First-principles data

Crystal  Space group  System  observed  Functional  Formation energy [eV/atom]
ScTb₂Pr₂Si₄  P2₁/c  -  -  DFT-r2SCAN  -0.84
HfCd7In16Ge8As32  I-42m  -  -  r2SCAN+rVV10  -0.23
Bi4Sb2S9  C2/c  -  -  r2SCAN+rVV10  -0.34
Ag2HgSiS4  Pmn21  -  -  r2SCAN+rVV10  -0.41
Cu₁₅La₁₆NaSb₃₂  I4̄2m  -  -  r2SCAN+rVV10  -0.84
In₃Zr₃Hf₂  Immm  -  -  DFT-r2SCAN  -0.33
V₂Lu₂O₇  C2/m  -  -  DFT-r2SCAN  -3.21
ScFe₂Se₄  P1̄  -  -  DFT-r2SCAN  -0.88
Cu₃Ni₄  I4/mmm  -  -  DFT-r2SCAN  0.04
chalcopyrite CdSiAs₂  -  -  formation enthalpy = -74.5 kJ/mol  r2SCANh  -0.22
SrSiN2  Cmce  -  -  DFT-r2SCAN  -1.39
eta-AuSn4  Ccce  -  AuSn4 (phase not stated): formation enthalpy = -9.25 kcal/mol (298.15 K)  r2SCAN+rVV10  -0.01
InEu₃N  Pm3̄m  -  -  DFT-r2SCAN  -0.79
IrV₂B₂  Pnnm  -  -  DFT-r2SCAN  -0.76
Cd₁₁Hg₁₂BaO₂₄  C2/m  spin polarisation off  -  r2SCANh  -0.90
Sc4HfN5  Immm  -  -  DFT-r2SCAN  -2.19